Computed values

Crystal & Symmetry & System & Method & Remark & Result \\
\hline
(0001)-oriented wurtzite-phase ZnO, surface-hydroxylated to 5.6 bridging OH groups/nm² & - & O atom (in HOZn; bonded to H and Zn, and to Zn of the surface) of the adsorbed product of the step O-ZnEt* + OH → O-Zn(OH)* + Et (earlier: ZnEt2 binds at O-H and loses Et as C2H6), coverage 0.92 × 10¹⁴ cm⁻² & HSE06 ΔSCF on r2SCAN+rVV10 geometries & its lab check passed, but had no case like this; the slab has an unscreened polarization field; the slab's own field lowers the top's lines by roughly 0.2 eV against the substrate's; the product may have lower forms & O 1s core-level binding energy (CLBE, from the surface's pre-adsorption vacuum level, aligned to one measured peak) 534.80 eV; XPS chemical shift of O 1s from the substrate component 1.68 eV \\
Ru(0001), with a quarter layer of O in hcp hollows (2×2) & - & band of the symmetric C-H stretch of CH3 bonded to C (one mode per cell) at the reacting site after the step ZnEt2 → ZnEt* + Et*, 1.0 nm² cell & rev-vdW-DF2 & the product may have lower forms & mean bond distance of the stretching bonds 1.105 Å \\
gaseous Hf(NMe2)3(OH) & - & name: tris(dimethylamido)(hydroxo)hafnium & G0W0@ωB97X-D3(BJ)//ωB97X-D3(BJ) & not checked against measurements & binding energy of occupied level 7, counted from the highest, with levels of like energy grouped 14.8 eV; binding energy of occupied level 8, counted from the highest, with levels of like energy grouped 15.2 eV; binding energy of occupied level 9, counted from the highest, with levels of like energy grouped 15.6 eV; binding energy of occupied level 10, counted from the highest, with levels of like energy grouped 16.3 eV; binding energy of occupied level 11, counted from the highest, with levels of like energy grouped 19.6 eV; binding energy of occupied level 12, counted from the highest, with levels of like energy grouped 22.6 eV \\
the reaction AlCl3* + CuCl* → AlCl4* + Cu* on Al/Cu-terminated η2-CuAl(001) (axes b < c < a) & - & - & r2SCAN+rVV10//rev-vdW-DF2 & the same calculation in rev-vdW-DF2 missed its lab check; only an estimate, as no saddle converged; further bonds break past the saddle; the top lies below the separated reactants or products & reaction barrier referenced to the separately adsorbed reactants 0.72 eV \\
WO$_3$ & P2$_1$/c & Pt interstitial & hybrid DFT (HSE06) & a lower state may be missing; spin-orbit coupling matters here, and is left out; less sure for a partly filled d or f shell; an unsure finite-size correction; a charge may not be stable; the carriers may be the host's own; the host's gap is unsure; this method missed its lab check & ε(6+/5+) − E$_v$ 0.30 eV; E$_c$ − ε(6+/5+) 2.86 eV \\
a-InGaZnO (In:Ga:Zn = 2:1:3) & - & O atom (of those within 4 Å) whose 1s level changes most at an O vacancy (charge 0) & LAK with a full core hole on r2SCAN geometries & such values missed their lab check; a learned potential made the glass; some sites may ionize in a larger cell; some sites include a lasting rearrangement of the glass & centroid of the O K-edge X-ray absorption spectrum from 528 to 548 eV, broadened by 1 eV, aligned to the experimental peak of ZnO and averaged over the 4 O sites coordinated by 2 In and 2 Zn 538.31 eV; O K-edge NEXAFS centroid position (528 to 548 eV, broadened by 1 eV, energy axis calibrated on the experimental ZnO peak, mean of the 5 absorbing sites with a first coordination shell of 1 In, 1 Ga and 2 Zn) 538.53 eV; chemical shift of the O K-edge NEXAFS onset from the same atom's defect-free value, mean across 27 sites -0.36 eV; ΔE$_{onset}$ (O K-edge XAS, same atom with defect minus without, min over 27 sites) -1.23 eV; O K-edge absorption onset shift relative to the same atom without the defect, maximum over 27 sites 0.12 eV; 1σ spread in the O K-edge onset shift across 27 sites 0.28 eV \\
otherwise H-covered AlN(0001) surface & - & reaction SiH2Cl2(g) + NH2* → NH(SiH2Cl)* + HCl(g) (exchange with a surface group; the molecule's Si atom gives one of its own H atoms to the leaving group, and takes the surface's) at a surface Al atom, H on three top atoms in four, a neighbouring Al bears H, 1.00 nm² cell & r2SCAN+rVV10 & the surface rearranged as it relaxed & post-step minus pre-step surface dipole moment per cell (outward positive, any released gas excluded) 0.15 e Å \\
4H-SiC & - & complex of the C self-interstitial and a P atom occupying a C lattice site, at the k site of the C sublattice, magnetization 1 μB (charge state +2) and 0 μB (charge state +1), metastable geometry in charge state +1 & hybrid DFT (HSE06) & the pair isn't bound at some charges & ε(2+/+) − E$_v$ 1.18 eV; E$_c$ − ε(2+/+) 1.96 eV \\
the reaction SiH3CH3* → SiH2CH3* + H* on Mo/Si-terminated tetragonal MoSi2(110) & - & - & rev-vdW-DF2 & an earlier saddle may be higher & Si–H distance in the transition state, breaking bond 2.31 Å; modulus of the imaginary harmonic frequency of the transition structure on a rigid slab 119 1/cm; transition-state net Bader charge of the adsorbate -0.42 e; ZPVE correction to the forward barrier height -0.02 eV \\
aqueous-phase oxidation of the Si-Si bond of SiF$_3$-Si(SiH$_3$)(GeH$_3$)$_2$ (SiGe cluster model) by HO$_2$⁻ & - & 3 additional explicit water molecules, 1 M etchant, stepwise oxidation & LC-ωPBE-D3(BJ)/SMD//B3LYP-D4 & this method missed its lab check; no saddle was found, so a constrained structure stands in for it & Gibbs free energy of the first transition state (Si-O bond formation) relative to the separated reactants at 25 °C 28.3 kJ mol⁻¹ \\
HI* dissociation into H* and I* on (CH$_3$)$_3$CN-covered Mo(110) ((CH$_3$)$_3$CN coverage 2.9 nm⁻²) & - & 1.75 nm² of surface per periodic cell & r2SCAN+rVV10//rev-vdW-DF2 & the same calculation in rev-vdW-DF2 missed its lab check on clean surfaces' barriers; any barrier to entering the layer is left out; the saddle is mainly another motion than the bond's breaking & transition-state level on the energy profile, with the gas-phase reactant as zero -0.65 eV \\
oxygen interstitial (O_i) in amorphous In-Zn oxide with In:Zn = 5:1 & - & site hosting a peroxo group at defect charge 0, each O bound to two In (2.12, 2.19 Å for one and 2.18, 2.42 Å for the other), Fermi level at the bottom of the conduction band, with respect to 1/2 O$_2$ & HSE06 (relaxed in HSE06) & a learned potential made the glass; not checked against measurements, and a related check on crystals missed; one site in one model & defect formation energy E^f[X^q] for q = -2 0.03 eV \\
hydroxylated α-cristobalite SiO$_2$(101) (single silanols, 4.9 OH/nm²) & - & reaction O-H* + Nb(NtBu)(NEt2)3 → O-Nb(NtBu)(NEt2)2* + HNEt2 (first ligand exchange), calculated in a cell of 1.63 square nanometers & r2SCAN+rVV10 & not checked against measurements & E$_{ads}$ before reaction (negative = bound) -1.37 eV; reaction energy from separated reactants to separated products -1.59 eV; E$_{rxn}$ at the preferred site among those considered (non-interacting reactants to non-interacting products) -1.75 eV; energy of the adsorbed products relative to the separated reactants, prior to desorption -2.04 eV; energy required to desorb the gaseous product 0.45 eV \\
a-InGaZnO (In:Ga:Zn = 1:4:1) & - & O atom (bonded to 1 In, 1 Ga and 1 Zn; 2.57 Å from the defect) at interstitial H (charge +1; as a hydroxyl; nearest metals Ga at 2.4 Å, Ga at 2.6 Å, In at 2.6 Å, Zn at 2.8 Å and In at 3.3 Å) & DFT (r2SCAN) & not checked against measurements; a learned potential made the glass; includes a lasting rearrangement of the glass; without the cell's charged background, about 0.2 eV higher per unit of positive charge; with the core hole its sign may differ & initial-state ΔBE(O 1s) vs. the O mean in the defect-free film -1.09 eV; O 1s binding energy shift in the initial-state approximation, relative to the same atom without the defect 0.01 eV \\
OH-terminated amorphous InGaZnO$_4$ (6.9 OH nm⁻²) & - & band of the O-H stretch of OH bonded to Ga (one mode per cell) at the reacting site after the step O-H* + O-ZnEt* → (O)2Zn* + C2H6 (earlier: ZnEt2 binds at O-H and loses Et as C2H6), cell covering 1.2 square nanometres & DFT-PBEsol & not checked against measurements; one small patch, and a learned potential made the glass; the product may have lower forms & surface-normal component of the infrared intensity per cell 3.4 km/mol \\
gaseous Si(NH2)(OMe)2 & - & name: amidodimethoxosilicon & G0W0@ωB97X-D3(BJ)//ωB97X-D3(BJ) & not checked against measurements & binding energy of occupied level 7, counted from the highest, with levels of like energy grouped 12.2 eV; binding energy of occupied level 8, counted from the highest, with levels of like energy grouped 12.3 eV; binding energy of occupied level 9, counted from the highest, with levels of like energy grouped 14.6 eV; binding energy of occupied level 10, counted from the highest, with levels of like energy grouped 15.3 eV; binding energy of occupied level 11, counted from the highest, with levels of like energy grouped 15.6 eV; binding energy of occupied level 12, counted from the highest, with levels of like energy grouped 15.9 eV \\
TiSi2 & Fddd & P trapped at a vacancy of Ti, P next to 7 Si and 4 Ti, one Si atom moved from its own site to a site of Ti & DFT (r2SCAN) & not checked against measurements; the lowest interstitial has a host atom off its site, which may take a high barrier to reach; in the undisturbed crystal it would dissolve less, bind to vacancies more strongly and perhaps move faster & interstitial P–vacancy binding energy including zero-point energy (positive = attractive) 1.93 eV \\
O vacancy near the interface of nitrided SiO2 on 4H-SiC(11-20) & - & z = 3.4 Å into a-SiO$_2$ (z = 0 at interface 1), bonding neighbors: 2 Si & hybrid DFT (HSE06) & one site in one model & M$_{tot}$ (spin) for charge state +1 1 μB; shortest Si-Si distance across the vacancy in charge state +1 3.14 Å; Hirshfeld spin moment of the Si atom carrying the most spin, charge state +1 0.38 μB \\
amorphous In-Ga oxide (In:Ga = 2:1) & - & O atom (neighbours Ga at 1.89 Å (which has 4 O), Ga at 1.95 Å (5 O), In at 2.11 Å (6 O)), defect-free, quenched sample 8 & LAK ΔSCF on r2SCAN geometries & not checked against measurements; a learned potential made the glass & O 1s core-level shift (CLS) from the mean O binding energy in the pristine film 0.40 eV \\
w-ZnO(0001) parallel-plate capacitor (WSi$_2$(110) plates, shorted, V = 0) & - & 8-cation-plane film, tetragonal WSi$_2$ coherently strained to the film, abrupt interfaces, single domain & LDA on r2SCAN+rVV10 geometries & the same calculation in HSE06 missed its lab check; the electrode is strained by up to 5.8%; carriers spilled into the film in r2SCAN+rVV10, so barriers and fields reflect a pinned band edge, not the interface & electron injection barrier at the electrode from which the polarization points away -0.91 eV; Φ$_n$ (P pointing toward the interface) 0.00 eV; Schottky barrier for holes Φ$_{Bp}$ (P away from the contact) 1.67 eV; depth of the valence-band maximum below the electrode Fermi level (P toward the interface) 0.75 eV \\
first transition state in aqueous cleavage of the Si-N bond of Si(NHSiH$_3$)F$_2$-NHSiH$_3$ (cluster model of silicon nitride) by HF with HCl & - & 3 further explicit waters, etchant at 1 mol/L, its parts already together, associative path; at this point: Si-F forms and H transfer & ωB97M-V/SMD//B3LYP-D4 & - & Wiberg bond index of the Si–N bond to the leaving group 0.60; net atomic charge of the silicon centre from intrinsic atomic orbitals 1.99 e; IAO partial charge of the leaving nitrogen atom -0.97 e; forming-bond Si–F Wiberg index 0.06 \\
monoclinic HfO$_2$ & - & complex of a Si atom occupying a Hf lattice site and a Nb atom occupying a Hf lattice site, total magnetic moment 0 μB for q = +1 and 1 μB for q = 0 & DD-r2SCAN & such values missed their lab check & vertical PL energy, conduction band electron captured by the defect at q = +1 1.19 eV; vertical absorption energy for exciting an electron from the defect at charge 0 to the conduction band 3.11 eV \\
gas-phase abstraction by OH from Cu(dmap)2, giving Cu(CH$_3$N(CH$_2$)CH$_2$CH(CH$_3$)O)(dmap) and H$_2$O & - & dmap: 1-dimethylamino-2-propoxide & PBE0-D3(BJ)//ωB97X-D3(BJ) & the same calculation in ωB97M-V missed its lab check on transition metals' reaction enthalpies & ΔH$_r$(T = 298 K) -170.4 kJ mol⁻¹ \\
a-InGaZnO (In:Ga:Zn = 2:1:2) & - & O atom (bonded to 2 In and 1 Ga; 3.70 Å from the defect) at an O vacancy holding one H (charge +1; as H on metal; the missing O was bonded to 1 In, 1 Ga and 1 Zn; nearest metals Ga at 1.7 Å, In at 2.3 Å, Zn at 2.4 Å, In at 3.3 Å and Zn at 3.3 Å) & DFT (r2SCAN) & not checked against measurements; a learned potential made the glass; without the cell's charged background, about 0.2 eV higher per unit of positive charge; with the core hole its sign may differ & initial-state ΔBE(O 1s) vs. the O mean in the defect-free film -0.32 eV; O 1s binding energy shift in the initial-state approximation, relative to the same atom without the defect -0.08 eV \\
wet-etch step in which aqueous OH⁻ breaks the In-As bond of the InAs cluster model In(OH)$_2$(H$_2$O)-AsH$_2$ & - & 1 further explicit water, etchant at 1 mol/L, hydrolysis & ωB97M-V/SMD//B3LYP-D4 & this method missed its lab check; the metal has fewer neighbors than in many solids, so may react far more easily than its film; the metal may hold too few waters; with so few waters the barrier may be far off; ωB97M-V's barriers on metals are below measured ones & Δ‡G at 25 °C (greatest increase from the reactants or any preceding local minimum) 107.4 kJ mol⁻¹; log₁₀(k$_{TST}$/s⁻¹) per bond (25 °C, [etchant] = 1 M) -6.0 \\
GaAs & F-43m & Be on Ga's site at the Ga core of the perfect 60° dislocation, Burgers vector 1/2⟨110⟩, line along ⟨110⟩, glide plane (111), core structure: glide set, with a 5/7 ring and a single period, one defect per 16.0 Å of line & HSE06 on r2SCAN geometries & not checked against measurements & ground-state charge of the core-segregated defect with E$_F$ at the middle of the band gap -1 e; most stable charge state in the bulk with the Fermi level at mid-gap -1 e \\
(111)-oriented CoSi$_2$ with a bare surface ending in the atomic planes Si, Co, Si & - & C atom (bonded to H and 2 C; one of 4 alike) of intact adsorbed benzotriazole, coverage 0.91 × 10¹⁴ cm⁻² & RPBE ΔSCF on r2SCAN+rVV10 geometries & not checked against measurements & core-level C 1s binding-energy shift (relative to C bonded to H and 2 C in gaseous benzotriazole, a mean over 4 such atoms, after adding the adsorbate-free surface's work function) -0.88 eV \\
Rh interstitial in a-ZrO$_2$ & - & net charge +1, mean of the cells & r2SCAN+rVV10 on r2SCAN geometries & not checked against measurements; a learned potential made the glass; an electronic state is unsure; a lower path may be missing & migration barrier over 10 Å from the lowest-energy site 2.70 eV \\
a-InGaZnO (In:Ga:Zn = 1:1:2) & - & O atom (bonded to 1 In and 3 Zn; 2.50 Å from the defect) at interstitial H (charge -1; as H on metal; nearest metals Zn at 1.8 Å, Zn at 1.8 Å, Zn at 2.5 Å, Zn at 2.7 Å and In at 3.0 Å) & DFT (r2SCAN) & such values missed their lab check; a learned potential made the glass; usually not the lowest form at this charge & ¹⁷O quadrupolar coupling constant C_Q 3.76 MHz; EFG tensor asymmetry 0.54 \\
the aqueous oxidation of the In-N bond of InCl2(H2O)-NH2 (a cluster model of InN) by Br2 & - & 3 further explicit waters, etchant at 1 mol/L, multistep oxidation & LC-ωPBE-D3(BJ)/SMD//B3LYP-D4 & this method missed its lab check; includes the metal's uptake of water; the metal may hold too few waters & free energy of the product complex with respect to the isolated reactants at 25 °C -24.6 kJ mol⁻¹ \\
(0001) face of bare cobalt & - & ordered monolayer of the thiol C11H22S (R-SH → RS* + ½ H2, R = undec-10-enyl), coverage 4.76 molecules nm⁻², 1 per surface cell & optB88-vdW on rev-vdW-DF2 geometries & not checked against measurements; uncertain by about 0.2 μB & change in the ferromagnetic slab's spin magnetic moment on monolayer formation -0.7 μB per molecule \\
Se at the coincidence interface of Cu(111) with Ru(0001) & - & substituting for Cu 3.2 Å from the interface plane, one solute atom per 0.72 nm², matched at 13:12 surface cells, rotated by 16.1°, Ru strained by -2.7% and -2.7% & DFT (r2SCAN) & not checked against measurements; an idealized interface, with no sites tried inside the Ru & dopant or impurity segregation energy, bulk Cu substitutional site as zero (negative if trapped) -0.06 eV \\